First-principles data

With r2SCAN meta-GGA, we obtain for KMn₃CuP₃ (Pmm2) (remark: the magnetic order is undecided) a net magnetization of 0.51 Bohr magnetons per atom. Calculations on N₂S₅O₇ (P1) with r2SCAN+D4 yield a net magnetization of 0.00 Bohr magnetons per atom. Calculations on MnNb3O6 (Immm) with r2SCAN+U yield a theoretical density of 6.03 g/cm3. Calculations on RuBi₄I₂ (I4/m) with an optimally tuned hybrid (PBE-based) yield a tuned fraction of short-range exact exchange of 6.2 % and a spread of the WF selected for tuning of 4.34 Å². Calculations on Pb₂O(SeO₄) (C2/m) with r2SCAN meta-GGA yield a theoretical density of 7.15 g/cm3, an E_compound − E_competing phases of -15 meV/atom and a cohesive energy (E_coh) of 3.89 eV/atom. Calculations on Cs₃W₂F₉ (R3m) with r2SCAN+U yield a magnetisation μ0M of 0.00 T and an energetic preference for ferromagnetism over the lowest-lying alternative ordering of -274 meV per magnetic atom. Calculations on NaY(CN2)2 (C2/m) with r2SCAN meta-GGA yield a bulk modulus K of 55 GPa. Calculations on Rb2SbBrCl4 (I4mm) with DD-RSH-CAM with spin-orbit coupling yield a calculated VBM–CBM gap of 5.42 eV.